Calculated properties

crystal & space group & case & theory & remark & result \\
\hline
WS3 & P4/ncc & sheet, 3 layers & LDA & - & ionization energy 6.0 eV \\
anti-ThCr2Si2-type BiLa₂O₂ & - & Ba_{La} defect, 1 in 10 & vdW-DF & doubtful: it includes the strain energy of another functional's geometry & substitution energy E_sub 1.2 eV \\
CsKSe3 & Cm & - & PBEsol & - & density 4.143 g/cm^3; average distance from each atom to its closest neighbor 2.812 Å; lattice constant a 11.16 Å; unit-cell parameter b 7.594 Å; unit-cell edge length c 7.733 Å; angle between the a and c axes of the conventional cell 90.78 ° \\
GaInNAs & P3m1 & (112̄0) surface plane, 5.6 Å film & r2SCAN & - & ionization energy 5.3 eV \\